Simulation summary

| formula | symmetry | case | theory | remark | result |
|---|---|---|---|---|---|
| La₂CoO₄ | I4/mmm | - | PBEsol | - | net magnetic moment 0.22 μB/atom |
| kieserite-type MgH₂SeO₅ | - | -1.5% uniaxial strain along [010] | PET-OMat-S (machine-learned potential) | - | volume 11.2 Å³/atom |
| CsK3Cl4 | Pm-3m | -1.6% biaxial strain in the (001) plane | PBE | - | density 2.309 g/cm³; mean distance to the nearest neighbour 3.255 Å; shortest distance from Cl to its first shell of neighbours 3.255 Å; longest distance from Cl to its first shell of neighbours 3.327 Å; strain normal to the (001) plane 0.579 % |
| Sr2PNbTe6 | P-3m1 | - | MACE-MPA-0 (machine-learned potential) | without LO-TO splitting | highest zone-center phonon frequency 176 cm-1 |
| BaCdFe4O8 | Imm2 | - | r2SCAN | - | largest spin moment on one atom 3.840 μB |
| Si₂As₃PO₁₄ | P1 | +1% biaxial strain in the (001) plane | PBEsol | - | mean electron effective mass 0.49 m_e |
| Sb₂SeTe₂ | - | nanosheet | PBE | - | lattice constant a 4.229 Å; mean distance to the nearest neighbour 3.008 Å; height between the outermost atoms 7.098 Å; shortest distance from Sb to its first shell of neighbours 3.001 Å; longest distance from Sb to its first shell of neighbours 3.036 Å |
| WMoSi₄ | C2/m | +3% uniaxial strain along [001], other dimensions held | PBEsol | - | mean distance to the nearest neighbour 2.593 Å; shortest distance from Mo to its first shell of neighbours 2.621 Å; longest distance from Mo to its first shell of neighbours 2.632 Å |